Computed values

When Ca₃SeO₆ (space group R3̄) is calculated with DFT-r2SCAN, the formation energy from the elements is -2.39 eV per atom.
When Cu2Se3 (space group Cmcm) is calculated with DFT-HSE06 (remark: doubtful: it includes the strain energy of another functional's geometry), the formation energy from the elements is 0.00 eV per atom.
When Pt₂CoAl₂ (space group I4/mmm) is calculated with DFT-r2SCAN, the formation energy from the elements is -0.61 eV per atom.
We ran SevenNet-0 (machine-learned potential) on YSeF (space group P6₃/mmc) and found that its formation energy from the elements is -2.84 eV per atom.
We ran RPA@r2SCAN on BaCdZn₂ (space group R3m) and found that its formation energy from the elements is -0.18 eV per atom.
We ran PET-OMat-S (machine-learned potential) on UCr₂ (space group Fd3̄m) and found that its formation energy from the elements is 0.23 eV per atom.
We ran r2SCAN+D3(BJ) on AlSiTe₃ (space group C2/m) and found that its formation energy from the elements is -0.32 eV per atom.
We ran DFT-PBEsol on Ti₂Cu₇ (space group Fmmm) and found that its formation energy from the elements is -0.07 eV per atom.